Computed values

Compound	Space group	Theory	Result
C28H36N2O4S2	P-1	r²SCAN+rVV10	mean atoms-in-molecules (AIM) charge on C 0.22 e; mean atoms-in-molecules (AIM) charge on H 0.01 e; mean atoms-in-molecules (AIM) charge on O -1.21 e; mean atoms-in-molecules (AIM) charge on N -1.27 e; mean atoms-in-molecules (AIM) charge on S 0.37 e
Y2Ag5Zn12	R-3m, #166	r²SCAN	mean atoms-in-molecules (AIM) charge on Y 1.68 e; mean atoms-in-molecules (AIM) charge on Ag -0.40 e; mean atoms-in-molecules (AIM) charge on Zn -0.11 e
Ce2PdGa10	I4/mmm, #139	r²SCAN	mean atoms-in-molecules (AIM) charge on Ce 1.44 e; mean atoms-in-molecules (AIM) charge on Pd -0.94 e; mean atoms-in-molecules (AIM) charge on Ga -0.19 e
Ca3Pt2Ga3	Cmcm	r²SCAN	mean atoms-in-molecules (AIM) charge on Ca 1.38 e; mean atoms-in-molecules (AIM) charge on Pt -1.67 e; mean atoms-in-molecules (AIM) charge on Ga -0.26 e
Tb3Au3Ga8	Immm	r²SCAN	mean atoms-in-molecules (AIM) charge on Tb 1.54 e; mean atoms-in-molecules (AIM) charge on Au -0.88 e; mean atoms-in-molecules (AIM) charge on Ga -0.25 e
NbNiIn	F-43m, #216	r²SCAN	mean atoms-in-molecules (AIM) charge on Nb 1.14 e; mean atoms-in-molecules (AIM) charge on Ni -1.09 e; mean atoms-in-molecules (AIM) charge on In -0.05 e
La6TcCl10	P1, #1	r²SCAN+rVV10	mean atoms-in-molecules (AIM) charge on La 1.65 e; mean atoms-in-molecules (AIM) charge on Tc -2.08 e; mean atoms-in-molecules (AIM) charge on Cl -0.78 e
Ca6MgZn5	Cmmm, #65	r²SCAN	mean atoms-in-molecules (AIM) charge on Ca 1.27 e; mean atoms-in-molecules (AIM) charge on Mg -0.38 e; mean atoms-in-molecules (AIM) charge on Zn -1.45 e
BiTiAsO5	P-1, #2	r²SCAN+rVV10	mean atoms-in-molecules (AIM) charge on Bi 1.96 e; mean atoms-in-molecules (AIM) charge on Ti 2.32 e; mean atoms-in-molecules (AIM) charge on As 1.79 e; mean atoms-in-molecules (AIM) charge on O -1.21 e
C15H12Cl4N4S4	C2/c, #15	r²SCAN+rVV10	mean atoms-in-molecules (AIM) charge on C 0.14 e; mean atoms-in-molecules (AIM) charge on H 0.09 e; mean atoms-in-molecules (AIM) charge on N -1.35 e; mean atoms-in-molecules (AIM) charge on S 1.00 e; mean atoms-in-molecules (AIM) charge on Cl -0.43 e
C40 vanadium digermanide	-	r²SCAN	mean atoms-in-molecules (AIM) charge on V 0.95 e; mean atoms-in-molecules (AIM) charge on Ge -0.47 e
La8Ir5Ag	I-4, #82	r²SCAN	mean atoms-in-molecules (AIM) charge on La 1.33 e; mean atoms-in-molecules (AIM) charge on Ir -1.89 e; mean atoms-in-molecules (AIM) charge on Ag -1.14 e
Ca2RhP	R3m, #160	r²SCAN+rVV10	mean atoms-in-molecules (AIM) charge on Ca 1.02 e; mean atoms-in-molecules (AIM) charge on Rh -1.05 e; mean atoms-in-molecules (AIM) charge on P -0.98 e
B2 nickel monoaluminide	-	r²SCAN	mean atoms-in-molecules (AIM) charge on Ni -1.88 e; mean atoms-in-molecules (AIM) charge on Al 1.88 e
Ag3SiF8	C222, #21	r²SCAN	mean atoms-in-molecules (AIM) charge on Ag 0.98 e; mean atoms-in-molecules (AIM) charge on Si 3.41 e; mean atoms-in-molecules (AIM) charge on F -0.79 e
Co2NiRh	Pmma, #51	r²SCAN	mean atoms-in-molecules (AIM) charge on Co 0.13 e; mean atoms-in-molecules (AIM) charge on Ni 0.08 e; mean atoms-in-molecules (AIM) charge on Rh -0.34 e